Calculated properties

MgSn5O6 [Cm] by PBE+D3(BJ) → formation energy -1.52 eV/atom
PbCo$_{2}$CO [Fmmm] by RPBE (remark: doubtful: it includes the strain energy of another functional's geometry) → formation energy 0.13 eV/atom
GaB3As3Sb [Pmm2] by MACE-MPA-0 (machine-learned potential) → formation energy 0.11 eV/atom
SrCdRuO$_{4}$ [I4mm] by r2SCAN meta-GGA (remark: doubtful: it includes the strain energy of another functional's geometry) → formation energy -1.65 eV/atom
perovskite RbVF$_{3}$ by r2SCAN meta-GGA (remark: doubtful: it includes the strain energy of another functional's geometry) → formation energy -3.11 eV/atom
ScBa$_{2}$NbO$_{6}$ [P4/mmm] by r2SCAN meta-GGA → formation energy -3.37 eV/atom
ZnGa2As2 [Cmmm] by PET-OMat-S (machine-learned potential) → formation energy 0.11 eV/atom
TaWSe$_{4}$ [Cmmm] by DFT (PBEsol) → formation energy -0.35 eV/atom
In$_{2}$NP [P3m1] by PBE+D3(BJ) (remark: doubtful: it includes the strain energy of another functional's geometry) → formation energy 0.07 eV/atom
As$_{2}$Te$_{2}$O [R3m] by PBE+D4 → formation energy -0.11 eV/atom
ordered Cd$_{0.25}$Mg$_{0.75}$O [P$\bar{4}$m2] by DFT (PBE) → formation energy -2.21 eV/atom
PtAgNiAl [Pmmm] by DFT-LDA → formation energy -0.43 eV/atom
GdGa$_{2}$AlO$_{6}$ [R3] by MACE-MPA-0 (machine-learned potential) → formation energy -2.63 eV/atom
LiYTe2 [R3m] by PET-OMat-S (machine-learned potential) → formation energy -1.06 eV/atom
Pt8GeSi7 [Pm] by r2SCAN meta-GGA → formation energy -0.66 eV/atom
LaCo$_{3}$Si$_{2}$ [P6/mmm] by DFT (PBEsol) → formation energy -0.67 eV/atom
rutile MoO2 [P42/mnm] by TPSS → formation energy -1.86 eV/atom [measured: formation enthalpy = -130 kcal/mol (tetragonal, TiO2 type, 298 K)]
HgSbO$_{2}$ [R$\bar{3}$m] by DFT (PBEsol) (remark: doubtful: it relaxed to a cell whose proportions differ from the given one's by over 8%) → formation energy -0.55 eV/atom
Cu4NF [P-43m] by DFT (PBEsol) (remark: doubtful) → formation energy 0.09 eV/atom
PtPdSi2 [P21/m] by rev-vdW-DF2 (remark: doubtful: it includes the strain energy of another functional's geometry) → formation energy -0.59 eV/atom
GeBiSbTe4, sheet by DFT (PBE) → formation energy -0.15 eV/atom
LiCuGa$_{2}$S$_{4}$ [Ama2] by PBE+D3(BJ) (remark: doubtful: it includes the strain energy of another functional's geometry) → formation energy -0.83 eV/atom
Co$_{9}$Cu$_{5}$ [P3m1] by DFT (PBEsol) → formation energy 0.08 eV/atom
PbZnSSe [Pmm2] by DFT (PBEsol) → formation energy -0.42 eV/atom